{"formula": "CuRh2Pt", "sg": "I4/mmm, #139", "xc": "DFT (PBEsol)", "resistivity–mean free path product in the basal plane [10⁻¹⁶ Ω m²]": 8.303, "ρ0 × λ (∥ c) [10⁻¹⁶ Ω m²]": 15.16, "polycrystalline Poisson's ratio ν (Hill average)": 0.320, "vL (polycrystal) [km/s]": 5.299, "vt (polycrystal) [km/s]": 2.728, "Debye temperature ΘD from the average sound velocity [K]": 382.9}